DFT results

## RuPdPt2Ge4 [Pm, #6]
SevenNet-0 (machine-learned potential) results
volume per atom: 17 Å³ per atom